{"formula": "La24Ga7TiO48", "sg": "Cm", "xc": "r2SCANh", "volume [Å³ per atom]": 15.8}